Calculated properties

monoclinic Hf3PtS2Se6 in No. 10, uniaxially strained by +1% along [010]
functional: HSE06+D3
unit cell dimension a: 6.288 Å
lattice constant b: 3.718 Å
lattice constant c: 12.35 Å
crystallographic density Dx: 7.299 g/cm³
mean NN distance: 2.562 Å
minimum distance from Pt to its nearest neighbors: 2.420 Å

rhombohedral AlAsIn4P4 in No. 160, -1% (11-20) biaxial strain
functional: HSE
unit cell dimension a: 4.113 Å
lattice constant c: 50.26 Å
crystallographic density Dx: 4.596 g/cm³
mean NN distance: 2.489 Å
minimum distance from In to its nearest neighbors: 2.527 Å
longest In bond length in the first coordination shell: 2.611 Å